DFT results

SnZrO₃ (space group No. 148), two-dimensional crystal, 2-layer; DFT (LDA); CBM effective mass: 1.37 m_0
ordered SrCaSi₀.₇₅Ge₀.₂₅ (space group No. 107); optPBE-vdW; CBM effective mass: 0.37 m_0
LuAlTa₂O₈ (space group No. 3); DFT-r2SCAN; CBM effective mass: 2.45 m_0
ordered In₀.₂₅Al₀.₇₅P₀.₅Sb₀.₅ (space group No. 5); HLE16; CBM effective mass: 0.13 m_0
PdPtSn₂S₈ (space group No. 2); HSE06+D3(BJ); CBM effective mass: 0.56 m_0
TeAsCl (space group No. 156); GLLB-SC; CBM effective mass: 0.22 m_0
ordered Cs₁.₅Rb₀.₅PdH₄ (space group No. 81); DFT-PBEsol; CBM effective mass: 1.19 m_0
germanium diarsenide (space group No. 55); HSE06+D3(BJ); CBM effective mass: 0.17 m_0